compound	space group	case	functional	remark	result
rutile MoO2	-	-	DFT-r2SCAN	-	D(E) averaged from about 0.2 eV below to about 0.2 eV above EF 0.200 states/eV per atom; spin polarization ratio near the Fermi energy 100 %
2H-TaS2	P63/mmc	+3% biaxial strain in the (0001) plane	HSEsol	-	D(E) averaged from about 0.2 eV below to about 0.2 eV above EF 0.697 states/eV per atom
WRu3Si2	P4/mmm	-	DFT-PBEsol	-	D(E) averaged from about 0.2 eV below to about 0.2 eV above EF 0.378 states/eV per atom; modulus of rigidity (Hill average) 141.0 GPa; VRH-averaged elastic modulus E 365.9 GPa; c11 559.4 GPa; c12 140.8 GPa; c13 206.5 GPa
Zr2TaNbGe2	Immm, #71	-	DFT (LDA)	-	D(E) averaged from about 0.2 eV below to about 0.2 eV above EF 0.457 states/eV per atom
W2Cr3Si	Amm2	-	DFT-HSE06	-	D(E) averaged from about 0.2 eV below to about 0.2 eV above EF 0.246 states/eV per atom
ScHfO2	P63/mmc	on the lattice of ScHfN2	r2SCAN+rVV10	-	D(E) averaged from about 0.2 eV below to about 0.2 eV above EF 0.422 states/eV per atom
Cr6S	P-31m, #162	-	DFT-HSE06	-	D(E) averaged from about 0.2 eV below to about 0.2 eV above EF 0.394 states/eV per atom; modulus of rigidity (Hill average) 46.76 GPa; VRH-averaged elastic modulus E 131.7 GPa; c11 312.6 GPa; c12 222.9 GPa; c13 199.5 GPa
Ba2SrRuO6	I4/m, #87	-	DFT (LDA)	not the ground state	D(E) averaged from about 0.2 eV below to about 0.2 eV above EF 0.599 states/eV per atom; spin polarization ratio near the Fermi energy 70.11 %; highest spin magnetic moment among all atomic sites 1.050 μB
Ti4C	I41/amd	on the lattice of V4C	LAK	-	D(E) averaged from about 0.2 eV below to about 0.2 eV above EF 0.779 states/eV per atom
MgRh2	Fd-3m	-	HSEsol	-	D(E) averaged from about 0.2 eV below to about 0.2 eV above EF 0.612 states/eV per atom
Cu3Sn	P63/mmc	-2% biaxial strain in the (0001) plane	DFT-HSE06	doubtful	D(E) averaged from about 0.2 eV below to about 0.2 eV above EF 0.174 states/eV per atom; strain energy per atom 6.584 meV atom⁻¹
TaHf2Mo3Al2	C2	on the lattice of TaNb2Mo3Al2	N12	-	D(E) averaged from about 0.2 eV below to about 0.2 eV above EF 1.093 states/eV per atom
MgZnAl	Cmcm, #63	-	optB88-vdW	-	D(E) averaged from about 0.2 eV below to about 0.2 eV above EF 0.327 states/eV per atom
AuZn5	P-62m	-1% biaxial strain in the (0001) plane	BEEF-vdW	-	D(E) averaged from about 0.2 eV below to about 0.2 eV above EF 0.250 states/eV per atom; strain energy per atom 1.318 meV atom⁻¹; average in-plane normal stress (+ tensile, − compressive) -1.157 GPa
hcp Al	P63/mmc	-1.6% uniaxial strain along [0001]	DFT (LDA)	-	D(E) averaged from about 0.2 eV below to about 0.2 eV above EF 0.406 states/eV per atom; ⟨vF⟩ 15.02 10⁵ m/s; uniaxial normal stress (compression negative) -1.994 GPa
Sc2CuSn	F-43m, #216	-	rev-vdW-DF2	-	D(E) averaged from about 0.2 eV below to about 0.2 eV above EF 1.898 states/eV per atom; ⟨vF⟩ 1.474 10⁵ m/s
ScPd4CuGa2	P4/mmm, #123	-	DFT (LDA)	-	D(E) averaged from about 0.2 eV below to about 0.2 eV above EF 0.495 states/eV per atom
Hf2Ta2CN3	Pmmm, #47	-	LAK	-	D(E) averaged from about 0.2 eV below to about 0.2 eV above EF 0.317 states/eV per atom
Y4Pt3Pd	P4/mmm, #123	-	r2SCAN+SOC	-	D(E) averaged from about 0.2 eV below to about 0.2 eV above EF 0.525 states/eV per atom
Cd2SnGeAs4	I-42m, #121	-	DFT-HSE06	-	D(E) averaged from about 0.2 eV below to about 0.2 eV above EF 0.017 states/eV per atom
CaYC4	Cmmm	-	HISS	-	D(E) averaged from about 0.2 eV below to about 0.2 eV above EF 0.125 states/eV per atom
HfTiSi	P4/nmm, #129	-	WC	-	D(E) averaged from about 0.2 eV below to about 0.2 eV above EF 0.802 states/eV per atom
Zr3Si5	P-62m	-	vdW-DF-C09	-	D(E) averaged from about 0.2 eV below to about 0.2 eV above EF 0.545 states/eV per atom
V2MoTe6	C2/m, #12	uniaxial strain ε = -2.25% along [010]	DFT-r2SCAN	-	D(E) averaged from about 0.2 eV below to about 0.2 eV above EF 0.386 states/eV per atom